DFT results

compound & symmetry & theory & remark & bulk modulus B0 [GPa] \\
\hline
BiBa2KO5 & Immm, orthorhombic & DFT-PBEsol & - & 75 \\
BiTaLi2O6 & R3, rhombohedral & DFT-PBEsol & - & 118 \\
ordered Zn0.75Cd0.25O2 & R-3, rhombohedral & MACE-MPA-0 (machine-learned potential) & - & 131 \\
GaIn4BSb6 & C222, orthorhombic & DFT-PBEsol & - & 49 \\
La3ZnO & Pm-3m, cubic & SevenNet-l3i5 (machine-learned potential) & - & 54 \\
ordered Cs1.5Rb0.5Se & P-4m2, tetragonal & DFT-PBEsol & - & 14 \\
CuInLa2Si2 & P-6m2, hexagonal & PET-OMat-S (machine-learned potential) & - & 71 \\
Cu2MgPd3 & P-3m1, trigonal & EAM (force field) & doubtful: it relaxed to a cell whose proportions differ from the given one's by over 8% & 126 \\
ordered ZnS0.25Se0.5Te0.25 & Amm2, orthorhombic & Stillinger-Weber (force field) & - & 80 \\
La3AsS2 & Immm, orthorhombic & HSEsol & - & 86 \\
AgPd3Hf2 & P4mm, tetragonal & PET-OMat-S (machine-learned potential) & - & 143 \\
Al2AgB6 & P6/mmm, hexagonal & PET-OMat-S (machine-learned potential) & - & 201 \\